First-principles data

CuCo2Ge2 in Pmma by DFT-LDA → computed E_gap 0.00 eV